Computed values

At the rev-vdW-DF2 level, WV3S4Te4 (P-6m2) shows a formation energy of -0.58 eV per atom.
According to PBEsol+DMFT, BaLaMn2S5 (P4/mmm) (+0.75% biaxial strain in the (001) plane) has a largest lasting moment of a d shell in the paramagnet of 3.889 μB and a largest instantaneous moment of a d shell of 4.011 μB.
According to MACE-MPA-0 (machine-learned potential), Sn5STe4 (Imm2) has a formation energy of -0.31 eV per atom.
At the DFT (PBEsol) level, BaLa5S8 (I-4) shows a lowest optical phonon at the zone centre (negative if imaginary) of 71.78 cm⁻¹.
According to SevenNet-0 (machine-learned potential), the Cr-Al compound Cr8Al (C2/m) has a volume of 12.0 Å³ per atom.
According to PET-OMat-S (machine-learned potential), the Ru-Cu-Al compound Ru4Cu3Al3 (Cm) has a volume of 13.3 Å³ per atom.
At the MACE-MPA-0 (machine-learned potential) level, Ag2CdGeO3Se (Cm) (remark: without LO-TO splitting) shows a highest zone-center phonon frequency of 637 cm⁻¹.
According to DFT (PBEsol), LaNiO3 (lanthanum nickel oxide) (Imma) has a density of states within about 0.2 eV of the Fermi level of 0.363 states/eV per atom.
According to DFT (PBEsol), In6WO12 (indium tungsten oxide) (R-3) (+0.8% (10-10) biaxial strain) has an energy relative to the unstrained cell of 1.032 meV/atom, a mean in-plane stress, positive in tension of 1.883 GPa and a hole mass (harmonic mean over directions) of 6.748 m_e.
According to PET-OMat-S (machine-learned potential), LuPt2Ge2 (lutetium platinum germanide) (I4/mmm) has a volume of 18.7 Å³ per atom.
According to DFT (PBEsol), PdTe5 (palladium telluride) (C2/m) (remark: doubtful: it relaxed to a cell whose proportions differ from the given one's by over 8%) has a volume of 27.4 Å³ per atom.
At the RPA@r²SCAN level, Mg2RhAl (P63/mmc) shows a formation energy of -0.48 eV per atom.